Simulation summary

Zr2Si (space group I4/mcm, #140), (101) slab, thickness t = 8.2 Å
functional: LDA
work function φ: 3.58 eV

NbSn2S6 (space group P-3m1, #164), As_S center (site 3 of 3), sublattice concentration 1/24
functional: r2SCAN+D3(BJ)
substitution energy E_sub: 1.61 eV

Na2SbPN4 (space group I-4)
functional: r²SCAN
remark: doubtful: it includes the strain energy of another functional's geometry
mixing energy relative to NaPN2 and NaSbN2 in the I-42d structure: 13.40 meV/atom

NaLiAg6I8 (space group F-43m)
functional: PBEsol
electron effective mass: 0.21 m₀

InAlSbBi (space group R3m, #160), Al_Sb^{0} center, 28-atom supercell, elemental reference states
functional: r²SCAN
remark: doubtful: it includes the strain energy of another functional's geometry
formation enthalpy: 2.16 eV

NbCrC (space group P4/nmm, #129), (100) slab, thickness t = 4.6 Å
functional: r²SCAN
remark: doubtful
DOS within ~0.2 eV of EF: 0.562 states/eV per atom
DOS spin polarization near EF: 16.26 %
largest on-site spin moment: 2.410 Bohr magnetons

BiSbOS2, nanosheet
functional: SCAN
remark: doubtful: it includes the strain energy of another functional's geometry
formation enthalpy: -0.57 eV/atom

HfZrN2 (space group I41/amd, #141), (001) slab, thickness t = 4.5 Å
functional: vdW-DF-cx
remark: doubtful: it includes the strain energy of another functional's geometry
E_surf: 2.00 J/m2